First-principles data

According to r2SCAN-D4/SMD//B3LYP-D4, Ge–Si bond oxidation in GeH(SiH$_3$)(OH)-SiH$_3$ (SiGe cluster model) by aqueous H$_2$SO$_5$ (3 further explicit waters, etchant at 1 mol/L, its parts already together, one-step oxidation) (remark: this method missed its lab check; ωB97M-V's barriers for Ge and SiGe are far above those from measured etch rates) has a Gibbs energy of activation at 25 °C taken as the largest increase from the reactants or any preceding minimum of 55.1 kJ mol⁻¹ and a common logarithm of the transition-state theory (TST) rate per bond per second with 1 molar pre-associated etchant at 25 °C of 3.1.
According to rev-vdW-DF2, the reaction Ru(cymene)(chd)* → Ru(chd)* + cymene* on Ru(0001) precovered with 3.8 NH per nm² (1.59 nm² cell, chd: 1,3-cyclohexadiene, cymene: p-cymene) (remark: this method missed its lab check on clean surfaces' barriers; the clean surface's value is doubtful; DFT didn't follow the whole path; the saddle is mainly another motion than the bond's breaking; it binds differently on the clean surface) has a difference in gas-referenced transition-state energy between the covered and clean surfaces (covered − clean) of 0.71 eV.
At the HSE06 on r2SCAN geometries level, interstitial Ag in amorphous SiBCN containing 8% H (mean over cells' lowest sites) (remark: not checked against measurements; the glass is a bond-switching model; the guest binds to a flaw of the glass in some cells; a charge between them is left out, as it didn't stay on the guest) shows a (+1/-1) level relative to the valence band maximum of 1.70 eV.
According to LC-ωPBE-D3(BJ)/SMD//B3LYP-D4, the wet-etch step in which aqueous F⁻ together with NH$_4$⁺ breaks the Si-N bond of Si(CH$_3$)$_2$(NH$_2$)-NHSiH$_3$ (cluster model for SiCN) (3 further explicit waters, etchant at 1 mol/L, its parts already together, an alternative to the lowest path found, associative path) (remark: this method missed its lab check; ωB97M-V's Si-N barriers are far below those from measured etch rates) has a Gibbs energy of activation at 25 °C taken as the largest increase from the reactants or any preceding minimum of 83.9 kJ mol⁻¹.
At the r2SCAN level, an O atom (neighbours Ga at 1.84 Å (which has 4 O), Ga at 1.85 Å (4 O), Ga at 1.92 Å (5 O); 3.8 Å from the defect) at interstitial H (charge -1; as H on metal; nearest metals Ga at 1.6 Å, Ga at 2.6 Å, Ga at 2.7 Å, Ga at 2.8 Å and Zn at 2.9 Å) in amorphous gallium zinc oxide with an atomic Ga:Zn ratio of 5:1 (remark: not checked against measurements; a learned potential made the glass; usually not the lowest form at this charge; without the cell's charged background, about 0.2 eV higher per unit of positive charge; with the core hole its sign may differ) shows an initial-state contribution to the O 1s binding energy shift from the average over O atoms in the defect-free film of 0.71 eV and an O 1s binding energy shift without final-state effects, relative to the same atom in the absence of the defect of 0.65 eV.
At the PBEsol ΔSCF on HSE06 geometries level, a Ga atom (bonded to 1 O at 1.83 Å and 2 As at 2.40 to 2.49 Å; 0.0 Å from the defect's centre; 0.8 Å into the In0.5Ga0.5As from the interface) at a Ga dangling bond (backed by two As and one O) (charge +1; 0.8 Å into the In0.5Ga0.5As from the interface) in a stack of Al$_2$O$_3$ film on a cation-terminated (001) In$_{0.5}$Ga$_{0.5}$As substrate (remark: atoms' shifts narrowly missed their lab check; one small model of the interface; the alloy is an ordered stand-in) shows a Ga 2p core-level shift (CLS) from the mean binding energy inside the In$_{0.5}$Ga$_{0.5}$As in the absence of the defect of 0.88 eV, an initial-state part of ΔE$_B$(Ga 2p) w.r.t. the mean E$_B$ of interior sites in In$_{0.5}$Ga$_{0.5}$As with the defect absent of 0.69 eV and a Ga 2p final-state shift vs. the average peak position in the interior of the pristine In$_{0.5}$Ga$_{0.5}$As of 0.19 eV.
At the r2SCAN+rVV10 level, a bilayer of α-In2Se3-type In2Te3 (fourfold side down) on α-In2Se3-type In2Te3 (fourfold side up) midway between AcBbA BaAcB and AcBbA CbBaC stacking (sites lettered from the bottom, anions in capitals) (remark: not checked against measurements) shows an energy relative to AcBbA BaAcB stacking of 21.19 meV per unit cell and a vdW gap d$_{vdW}$ (atomic plane to atomic plane) of 3.545 Å.
According to RPBE//rev-vdW-DF2, Mo(C$_6$H$_6$)$_2$* → Mo(C$_6$H$_6$)* + C$_6$H$_6$* on Mo(321) (remark: this method puts whole depositions too far uphill; an adsorbate's ring lies on the surface, and has nearly left its metal) has a reaction energy E$_{rxn}$, non-interacting separate adsorbates of -0.66 eV.
At the r2SCAN level, an O atom (bonded to 3 Ga; 3.62 Å from the defect) at interstitial H (charge +1; as a hydroxyl; nearest metals Ga at 2.4 Å, Zn at 2.4 Å, Ga at 3.0 Å, Zn at 3.1 Å and Zn at 3.5 Å) in amorphous gallium zinc oxide with an atomic Ga:Zn ratio of 1:1 (remark: not checked against measurements; a learned potential made the glass; without the cell's charged background, about 0.2 eV higher per unit of positive charge; with the core hole its sign may differ) shows an initial-state contribution to the O 1s binding energy shift from the average over O atoms in the defect-free film of 0.17 eV and an O 1s binding energy shift without final-state effects, relative to the same atom in the absence of the defect of 0.24 eV.
According to HSE06-D3(BJ)//r2SCAN+rVV10, the reaction Ba* + 2 F* + 2 pyridine(g) → Ba vacancy + BaF2(py)2(g) (py = pyridine) at a top Ba atom (originally bonded to 7 F) on BaF$_2$(111) (1.48 nm² cell) (remark: not checked against measurements) has an overall reaction energy per atom removed of 4.48 eV.
At the r2SCAN+rVV10 level, the etch step (*CH2)2(*O)SiF + HF(g) + H2O(g) → (*CH2)2SiF2 + *OH + H2O(g) (HF breaking the Si-O back bond, with H2O as the proton's relay; CH2 in place of two of the site's O neighbours) on α-cristobalite SiO$_2$(101) slab terminated by 4.9 single Si–OH groups per nm² of surface (1.63 nm² cell) (remark: this method missed its lab check on barriers; a higher saddle may lie on the way; a lower path may exist; the saddle covers only a later part of the step; the saddle covers only part of the step) shows an E(TS) − E(adsorbed products) of 1.60 eV.
At the rev-vdW-DF2 level, a single N adatom on clean InP(110) (remark: the same calculation in r2SCAN+rVV10 missed its lab check on barriers; a lower site may have been missed; the adatom is metastable, as it's lower once it enters or rearranges the surface; it may sink or react before it hops) shows a hopping diffusion barrier E$_{hop}$ along the lowest-barrier direction of 1.129 eV and a surface migration energy by the hopping mechanism, second easiest direction of 2.362 eV.